Calculated properties

- bixbyite In2O3 (Ia-3), Cu on In's site, charge 0, spin 1, on the In site with 6 O at a mean 2.18 Å, about S6 symmetry, nucleus: In with 6 O at 2.13 to 2.24 Å, 3.81 Å from the atom with the most spin, mean of 6 alike: PBEsol on HSE06 geometries (remark: the isotropic part lacks core polarization) ¹¹⁵In isotropic hyperfine constant -5.93 MHz, axial hyperfine parameter b for indium-115 (with A∥ = a + 2b) 1.58 MHz
- gaseous RuCl2(CO)4, name: tetracarbonyldichlororuthenium: B2GP-PLYP-D3(BJ)//ωB97X-D3(BJ) (remark: not checked against measurements) IE_v 9.48 eV, AIE 9.25 eV, VEA 0.90 eV, adiabatic EA (anion relaxes to weakly associated fragments) 1.81 eV, anion vertical detachment energy (anion consists of loosely bound fragments) 3.36 eV
- gaseous Pd(nacnac)2, nacnac: N,N'-dimethyl-2,4-pentanediiminato: PBE0-D3(BJ) dipole moment μ 0.00 D, HOMO energy level -4.60 eV, calculated ΔE_HOMO-LUMO 3.95 eV, ZPE 1026.9 kJ/mol, S°(298 K) 623 J/(mol K), harmonic frequency of the strongest IR band 1547 cm⁻¹
- amorphous oxide with a metal composition of In:Ga:Zn = 1:3:2, O atom (neighbours Ga at 1.80 Å (which has 4 O), Zn at 1.99 Å (4 O), In at 2.06 Å (4 O); 2.81 Å from the defect) at interstitial H (charge -1; as H on metal; nearest metals In at 1.8 Å, Ga at 2.7 Å, Ga at 2.7 Å, Zn at 2.8 Å and Zn at 2.9 Å): r2SCAN ΔSCF (remark: not checked against measurements; a learned potential made the glass; usually not the lowest form at this charge; without the cell's charged background, about 0.2 eV higher per unit of positive charge) O 1s core-level binding energy shift relative to the O average in the defect-free film -0.55 eV
- amorphous SiO2 with 4.1 OH/nm², band of the C-C stretch of CH bonded to two C (mixed with the skeletal bend at CH bonded to two C; bend of CH bonded to two C; the 4th highest in wavenumber of 4 such; one mode per cell) at the reacting site after the step O-H* + SiPh(OMe)3 → O-SiPh(OMe)2* + MeOH, 1.5 nm² per periodic cell: DFT (PBEsol) (remark: one small patch, and a learned potential made the glass; the product may have lower forms) average length of the bonds undergoing the stretching vibration 1.395 Å
- InGaZnO4 (P2/m), Si-Li pair (Si(Ga)–Li(Zn)), Ga and Zn ordered in rows, charge 0, C1 symmetry, local vibrational mode: the 2nd highest of 4: PBEsol at r2SCAN's lattice (remark: its lab check passed, but had no case like this) harmonic wavenumber 837 cm⁻¹
- non-crystalline HfO2 with 6.7 F atoms per square nanometre, reaction Hf(CH3)3* + F* + Al(CH3)3(g) → Hf(CH3)4* + AlF(CH3)2(g) at a top Hf atom (originally bonded to 5 F and 1 O), 1.19 nm² slab cell: HSE06-D3(BJ)//r2SCAN+rVV10 (remark: not checked against measurements; a state may be metastable; one patch of a glass that a learned potential made; the surface is metastable, as it has a lower form) reaction energy of the ligand uptake step 1.09 eV
- gas-phase cleavage of the parent ion GaFCl2⁺ into the fragment ion GaCl2⁺ and atomic F: ωB97M-V//ωB97X-D3(BJ) (remark: not checked against measurements) D(0 K) 1.56 eV
- gas-phase reaction SnF4(NHMe2) → SnF4 + HNMe2: a collision-limit estimate on ωB97M-V//PBE0-D3(BJ) (remark: not checked against measurements) log10 of the upper limit to the high-pressure-limit rate constant (s⁻¹) at 200 °C 3.0, log10 of the upper limit to the high-pressure-limit rate constant (s⁻¹) at 300 °C 5.7, log10 of the upper limit to the high-pressure-limit rate constant (s⁻¹) at 400 °C 7.5
- single neon atom on a suspended single-layer 1H-MoS2 membrane with one sulfur atom missing from its upper side: transition-state theory on HSE06-D3(BJ) on r2SCAN+rVV10 geometries (remark: not checked against measurements; rough, by a factor of ten or more; no tunnelling) log10(rate/s⁻¹) for single-pore barrier crossing from the gas (p = 1 bar, T = 25 °C) -135.0, log10(rate/s⁻¹) for single-pore barrier crossing from the gas (p = 1 bar, T = 400 °C) -56.5
- CH2NC on Rh(111): rev-vdW-DF2 (remark: this method missed its lab check) energy of formation from CH4(g), NH3(g) and H2(g) 2.81 eV
- beta-Si3N4 (P6_3/m), N antisite on the Si site (N(Si)), charge 0, spin 1/2, about C1 symmetry, nucleus: Si with 4 N at 1.71 to 1.83 Å, 3.0 Å from the atom with the most spin: HSE06 hybrid DFT (remark: the isotropic part lacks core polarization) smallest-magnitude principal value of the ²⁹Si hyperfine tensor -10.5 MHz, intermediate-magnitude principal value of the ²⁹Si hyperfine tensor -10.6 MHz, largest-magnitude principal component of A(²⁹Si) -15.2 MHz
- molecule of O2 occupying an interstice in an amorphous oxide of In and Ga in the atomic ratio 1:5, site next to a void, relaxing at q = 0 to triplet O2 with no O–metal bonds, Fermi level at the CBM, referenced to gas-phase O2: HSE06 (relaxed in HSE06) (remark: a learned potential made the glass; not checked against measurements, and a related check on crystals missed; without dispersion; one site in one model) energy required to form the defect in charge state 0 1.22 eV
- Ru (Fm-3m), F interstitial at the (111) coherent twin boundary: PBEsol on r2SCAN geometries (remark: not checked against measurements) segregation energy at the lowest-energy site in the fault (negative = bound) 0.007 eV, minimum segregation energy among sites near the fault, negative if attractive -0.050 eV
- HMe-amd adsorbed on Si-terminated NiSi2(111), HMe-amd: N,N'-dimethylacetamidine: detailed balance with unit sticking on r2SCAN+rVV10//rev-vdW-DF2 (remark: the same calculation in rev-vdW-DF2 missed its lab check on binding energies) log10 k_des(200 °C) in s⁻¹ 1.6, log10 k_des(300 °C) in s⁻¹ 4.4, log10 k_des(400 °C) in s⁻¹ 6.4
- amorphous oxide with a metal composition of In:Ga:Zn = 1:1:4, O atom (bonded to 3 In and 1 Zn; 3.36 Å from the defect) at an O vacancy (charge 0; the missing O was bonded to 2 In and 2 Zn; nearest metals In at 1.8 Å, In at 2.2 Å, Zn at 2.4 Å, Zn at 3.0 Å and Zn at 3.4 Å): r2SCAN meta-GGA (remark: such values missed their lab check; a learned potential made the glass; it may ionize in a larger cell) ¹⁷O quadrupolar coupling constant C_Q -2.55 MHz, asymmetry ηQ of the quadrupole coupling tensor 0.58
- Mo (Im-3m), nitrogen interstitial at a screw dislocation with Burgers vector b = 1/2⟨111⟩, slip vector 1/2⟨111⟩, line sense along ⟨111⟩, one defect per 8.1 Å of dislocation length: r2SCAN on PBEsol geometries (remark: this method missed its lab check in other metals) Eb to the dislocation, positive if attractive 1.41 eV
- amorphous In-Ga-Zn oxide (In:Ga:Zn = 2:1:1), Ga atom (bonded to 4 O at 1.81 to 1.87 Å), defect-free, quenched sample 6: HSE06 on r2SCAN geometries (remark: such values missed their lab check; a learned potential made the glass; the sign means little, as η is near 1) C_Q (e²qQ/h) of ⁷¹Ga -12.8 MHz
- monoclinic ZrO2 (P21/c), Cl on O's site next to interstitial H, charge +2, at a 3-fold site of O, C1 symmetry: HSE06 at r2SCAN's lattice bond length r(H–O) in the defect centre 0.971 Å, H···O distance from the defect H atom to the nearest acceptor it points toward 1.939 Å
- alpha-Al2O3 (R-3c), C on O's site next to N on O's site, charge 0, spin 1/2, about C1 symmetry, nucleus: Al with 5 O at 1.85 to 2.06 Å, 2.38 Å from the atom with the most spin: DD-PBE0 on HSE06 geometries quadrupole coupling constant CQ(²⁷Al) -6.30 MHz, atomic spin population (Voronoi partitioning) 0.056 electrons
- wurtzite AlN, interstitial vanadium diffusion, path: the lowest for long-range travel within one plane, charge +2: HSE06 hybrid DFT (remark: depends on the cell's size; not checked against measurements) activation barrier for hopping 2.70 eV
- HfZrO4 (Pc), vacant Hf site (Va(Hf)), polar orthorhombic phase, Hf and Zr in alternate (001) planes, charge -1, spin 1/2, about C1 symmetry, nucleus: Zr with 7 O at 2.02 to 2.42 Å, 2.42 Å from the atom with the most spin: PBEsol on HSE06 geometries (remark: the state is in doubt; the isotropic part is numerically unsure by about 3 MHz; the isotropic part lacks core polarization) a_iso(⁹¹Zr) 2.14 MHz
- the gas-phase ion-pair formation e⁻ + ZrCl2(OiPr) → ZrCl2⁻ + OiPr⁺ (rearranged) + e⁻: B2GP-PLYP-D3(BJ)//ωB97X-D3(BJ) (remark: not checked against measurements) thermochemical threshold Eth(0 K) 9.60 eV
- In-Zn-O in the amorphous phase (In:Zn at. ratio 1:1), O atom (bonded to 3 In and 1 Zn; 3.43 Å from the defect) at an O vacancy (charge +2; the missing O was bonded to 3 In and 2 Zn; nearest metals In at 2.0 Å, In at 2.4 Å, Zn at 2.5 Å, Zn at 2.7 Å and In at 2.7 Å): LAK on r2SCAN geometries (remark: such values missed their lab check; a learned potential made the glass; the sign means little, as η is near 1) ¹⁷O quadrupolar coupling constant C_Q -1.47 MHz
- the gas-phase dissociation GeH2(NMe3) → GeH(NMe3) + H: PBE0-D3(BJ)//ωB97X-D3(BJ) (remark: not checked against measurements) BDE at 0 K 2.89 eV
- Si(100)(2×1) saturated with one NH2/H pair per dimer (all NH2 on one side of the row), full inhibitor layer of butanethiol (bound by BuSH + NH2* → C4H9S* + NH3), 1.18 nm² surface unit cell, packing density 3.4 molecules/nm²: ωB97M-V//r2SCAN+rVV10 (remark: r2SCAN+rVV10 missed its lab check on layers' densities and losses; this layer may not form) mean reaction energy, ΔE_rxn, per molecule -0.65 eV, ΔE_rxn for re-adsorbing the most weakly bound molecule -0.61 eV
- Sb_6 cluster on monolayer MoS2, lowest-energy structure lying parallel to the surface: r2SCAN+rVV10 (remark: the flat form isn't level) d_min(Sb-Sb) in the cluster 2.66 Å, distance to the nearest surface S atom 3.31 Å, Σq_Bader over the cluster atoms 0.25 e, total Hirshfeld spin moment of the cluster 0.2 μ_B, adhesion energy from a single-point free-cluster reference at the supported geometry (positive if bound) 1.09 eV
- Hf0.5Zr0.5O2:Ti (Pca2₁, Ti on 6.25% of cation sites), (111) film under -3% biaxial strain, one quasirandom Hf15Zr15Ti2O64 supercell, lowest of the unconstrained polarization-reversal paths found, 32 f.u. reversed: r2SCAN+rVV10 (remark: not checked against measurements; the path passes a structure below both polar states) polarization reversal barrier 15.3 meV per formula unit
- tetragonal P42/nmc ZrO2 with Sc substituting 6.25% of the cation sites and charge-compensating vacancies on 1.56% of the O sites, Zr30Sc2O63 SQS supercell, one configuration, matched to the polar phase's (111) plane at +1% biaxial strain, own lowest-energy orientation: r2SCAN meta-GGA (remark: the same calculation in r2SCAN+rVV10 missed its lab check) tr(ε^S)/3 (static, relative) 50.3, static permittivity normal to the film at fixed strain, with its fourfold axis at about 55° to the film's normal 36.9, lowest principal low-frequency permittivity at constant strain, electronic plus ionic 19.3, middle principal static relative permittivity at fixed strain 48.2, largest principal low-frequency dielectric constant, clamped (fixed strain) 83.3
- single gas-phase pair of neutral Cl and Sr atoms, spin-polarized (unrestricted), lowest state found: scalar-relativistic r2SCAN total spin squared ⟨S²⟩ at an interatomic distance of 0.2 Å 0.75, total spin squared ⟨S²⟩ at an interatomic distance of 0.25 Å 0.75, total spin squared ⟨S²⟩ at an interatomic distance of 0.3 Å 0.75, total spin squared ⟨S²⟩ at an interatomic distance of 0.35 Å 0.75, total spin squared ⟨S²⟩ at an interatomic distance of 0.4 Å 0.75, total spin squared ⟨S²⟩ at an interatomic distance of 0.45 Å 0.75
- single gas-phase pair of neutral Cu and Rh atoms, collision treated classically, repulsive wall only, lowest state found, as a function of relative translational energy: scalar-relativistic Hartree-Fock (remark: not checked against measurements) σMT(E = 100 eV) 4.05 Å², σMT(E = 300 eV) 2.53 Å², σMT(E = 1000 eV) 1.40 Å², σMT(E = 3000 eV) 0.772 Å²
- the gas-phase ion-pair formation e⁻ + Me-amd → CH3NCCH3⁻ + NMe⁺ (rearranged) + e⁻, parent molecule: the neutral radical of the N,N'-dimethylacetamidinato ligand: ωB97M-V//ωB97X-D3(BJ) (remark: not checked against measurements) thermochemical threshold Eth(0 K) 10.40 eV